Task: estimate the PBEsol result for a neutral Tl vacancy (14-fold site) in Tl3FeCl5 (space group Fmmm) (36-atom cell).
Answer: net μ_spin per cell 17 μ_B and largest atomic spin magnetic moment 3.401 μ_B

Task: estimate the r2SCAN+SOC result for the (001) surface of Pd4P (space group I41/a, tetragonal) (8.3 Å thick film).
Answer: density of electronic states g(E) within roughly 0.2 eV on either side of the Fermi level 0.435 states/eV per atom

Task: estimate the PBEsol result for Hf4O (space group Fdd2).
Answer: density of electronic states g(E) within roughly 0.2 eV on either side of the Fermi level 0.539 states/eV per atom, G_VRH 77.51 GPa, Hill-averaged Young's modulus 197.7 GPa, ν_VRH 0.275, longitudinal wave speed c_L in a polycrystal 4.287 km/s and speed of sound (shear waves, polycrystal) 2.387 km/s

Task: estimate the PBEsol result for Co2Pt (space group I41/amd).
Answer: cell volume per atom 12.2 Å^3/atom

Task: estimate the HSE06 result for the (001) surface of ScAgSe2 (space group P212121) (13.1 Å film).
Answer: calculated VBM–CBM gap 1.73 eV

Task: estimate the HSE06 result for the neutral V_{Cu} defect (next to 8 Cu and 4 Ni) in NiCu4 (space group I4/mmm, tetragonal) (25-atom simulation cell).
Answer: density of electronic states g(E) within roughly 0.4 eV on either side of the Fermi level 0.325 states/eV per atom

Q: What does PBEsol give for a neutral H interstitial in GaAlBi2 (space group R3m) (28-atom cell, from the pure elements) (remark: doubtful)?
A: The E_form is 0.98 eV.

Task: estimate the HSE06 result for Si substituting for As (site 2 of 6) in In7PAs6 (space group P1) (1 in 12).
Answer: calculated HOMO-LUMO gap 0.000 eV

Task: estimate the PBEsol result for the (100) surface of HfTi2N (space group Cmmm, orthorhombic) (6.8 Å thick film).
Answer: workfunction 4.13 eV

Task: estimate the optB88-vdW result for the neutral V_{Sn} defect (5-fold site) in Ba2Ag4InSn3 (space group P-4m2, tetragonal) (30-atom cell, chemical potentials of the pure elements) (remark: doubtful: it includes the strain energy of another functional's geometry).
Answer: E_form 1.24 eV

Q: What does BEEF-vdW give for the neutral V_{Ti} defect (site 1 of 4) in ZrNbTi6Si8 (space group P2/m, monoclinic) (32-atom cell, chemical potentials of the pure elements) (remark: doubtful: it includes the strain energy of another functional's geometry)?
A: The E_form is 1.94 eV.

Task: estimate the LDA result for the Sb_{Sn} defect (10-fold site) in Pd2AgSn4 (space group R-3m, rhombohedral) (1-in-16 replacement).
Answer: density of electronic states g(E) within roughly 0.4 eV on either side of the Fermi level 0.387 states/eV per atom

Task: estimate the r2SCAN result for the (100) surface of LaCoGe3 (space group I4mm, tetragonal) (4.3 Å thick film).
Answer: density of electronic states g(E) within roughly 0.2 eV on either side of the Fermi level 0.917 states/eV per atom

Q: What does PBEsol give for the Sn_{Bi} defect in Sc4BiAs2 (space group P21/m, monoclinic) (1-in-4 replacement)?
A: The density of electronic states g(E) within roughly 0.4 eV on either side of the Fermi level is 0.644 states/eV per atom.

Q: What does HSE06 give for Lu3TaO7 (space group C2221, orthorhombic)?
A: The length of lattice vector a is 7.465 Å, the b-axis lattice constant is 10.35 Å and the cell parameter along the c axis is 7.316 Å.

Q: What does PBEsol give for Pt substituting for Mo (12-fold site) in Mo3B2 (space group P4/mbm) (1 in 18) (remark: doubtful)?
A: The ΔE_sub is 0.03 eV.

Task: estimate the PET-MAD-S 1.6 (machine-learned potential) result for the (110) surface of Zr2Cu (space group I4/mmm, tetragonal) (6.8 Å thick film).
Answer: surface energy γ 1.89 J/m2

Q: What does PBEsol give for the Ru_{Co} defect (next to 9 Co and 3 Ni) in Co2NiAl (space group R3m, rhombohedral) (x_Ru = 25%)?
A: The density of electronic states g(E) within roughly 0.4 eV on either side of the Fermi level is 1.081 states/eV per atom, the spin polarization near the Fermi level is -22.68 %, the net μ_spin per cell is 3.545 μ_B and the largest atomic spin magnetic moment is 1.434 μ_B.

Q: What does LDA give for a (001) surface slab of Sc3Se (with a thickness of about 8 Å)?
A: The workfunction is 3.38 eV.

Task: estimate the BEEF-vdW result for Hf substituting for Ti in Ti2IrRhNi2Al2 (space group P-4m2) (1 in 8).
Answer: ΔE_sub -0.01 eV

Q: What does PBEsol give for Fe2Co4NiPd3 (space group P1, triclinic)?
A: The cell volume per atom is 12.0 Å^3/atom.

Task: estimate the r2SCAN result for the Ga_{Ge} defect (site 1 of 3) in Y2Ni3TiGe4 (space group C222, orthorhombic) (1-in-12 replacement).
Answer: length of lattice vector a 5.660 Å, b-axis lattice constant 5.662 Å, cell parameter along the c axis 10.37 Å, doped-site bond distance d_avg, averaged over the 4 nearest neighbours 2.400 Å and per-atom volume change ΔV/V_0 -0.032 %

Task: estimate the r2SCAN result for the neutral Al_{Ti} defect in TiCu2Al (space group P2/m, monoclinic) (36-atom simulation cell).
Answer: mean outward relaxation of the nearest neighbours around the defect -0.019 Å and max. displacement of host atoms 0.090 Å

Task: estimate the HISS result for the Sb_{Ta} defect in Ba3Ta4O12 (space group Im-3m, cubic) (1-in-8 replacement).
Answer: density of electronic states g(E) within roughly 0.4 eV on either side of the Fermi level 0.077 states/eV per atom